[r2SCAN meta-GGA] Fr2TlGdF6 (francium thallium gadolinium fluoride) (Fm-3m): average volume of francium atoms by Bader partitioning = 42.3 Å³, average volume of thallium atoms by Bader partitioning = 27.8 Å³, average volume of gadolinium atoms by Bader partitioning = 14.4 Å³, average volume of fluorine atoms by Bader partitioning = 17.8 Å³
[r2SCAN meta-GGA] CaYF5 (calcium yttrium fluoride) (C2/c): average volume of calcium atoms by Bader partitioning = 12.1 Å³, average volume of yttrium atoms by Bader partitioning = 11.3 Å³, average volume of fluorine atoms by Bader partitioning = 13.0 Å³
[r2SCAN meta-GGA] LaPd7P2 (lanthanum palladium phosphide) (I4/mmm): average volume of lanthanum atoms by Bader partitioning = 18.0 Å³, average volume of palladium atoms by Bader partitioning = 17.4 Å³, average volume of phosphorus atoms by Bader partitioning = 13.5 Å³
[r2SCAN meta-GGA] Pd4Al3Si (palladium aluminum silicide) (R3): average volume of palladium atoms by Bader partitioning = 20.3 Å³, average volume of aluminum atoms by Bader partitioning = 6.5 Å³, average volume of silicon atoms by Bader partitioning = 13.0 Å³
[r2SCAN meta-GGA] HfCrGe (P-62m): average volume of hafnium atoms by Bader partitioning = 14.7 Å³, average volume of chromium atoms by Bader partitioning = 13.7 Å³, average volume of germanium atoms by Bader partitioning = 20.8 Å³
[r2SCAN meta-GGA] Ca-Pt-Ga compound Ca3Pt3Ga8 (C2/m): average volume of calcium atoms by Bader partitioning = 13.1 Å³, average volume of platinum atoms by Bader partitioning = 25.9 Å³, average volume of gallium atoms by Bader partitioning = 17.5 Å³
[r2SCAN meta-GGA] SrPd6Sn4 (P-6m2): average volume of strontium atoms by Bader partitioning = 18.8 Å³, average volume of palladium atoms by Bader partitioning = 19.8 Å³, average volume of tin atoms by Bader partitioning = 19.6 Å³
[r2SCAN meta-GGA] SrAgZnF6 (strontium silver zinc fluoride) (C2/c): average volume of silver atoms by Bader partitioning = 15.6 Å³, average volume of strontium atoms by Bader partitioning = 17.9 Å³, average volume of zinc atoms by Bader partitioning = 8.6 Å³, average volume of fluorine atoms by Bader partitioning = 15.9 Å³
[r2SCAN meta-GGA] Y3AgIn3Ge2 (yttrium silver indium germanide) (P-62m): average volume of yttrium atoms by Bader partitioning = 17.2 Å³, average volume of silver atoms by Bader partitioning = 22.3 Å³, average volume of indium atoms by Bader partitioning = 24.7 Å³, average volume of germanium atoms by Bader partitioning = 28.7 Å³
[r2SCAN meta-GGA] PbNb3S6 (lead niobium sulfide) (P63/mcm): average volume of lead atoms by Bader partitioning = 27.3 Å³, average volume of niobium atoms by Bader partitioning = 13.1 Å³, average volume of sulfur atoms by Bader partitioning = 25.0 Å³
[r2SCAN meta-GGA] Sr2Zn5Ge (strontium zinc germanide) (Cmcm): average volume of strontium atoms by Bader partitioning = 19.0 Å³, average volume of zinc atoms by Bader partitioning = 20.0 Å³, average volume of germanium atoms by Bader partitioning = 31.4 Å³
[r2SCAN meta-GGA] CaRh3Si2 (calcium rhodium silicide) (Imma): average volume of calcium atoms by Bader partitioning = 13.2 Å³, average volume of rhodium atoms by Bader partitioning = 19.5 Å³, average volume of silicon atoms by Bader partitioning = 11.8 Å³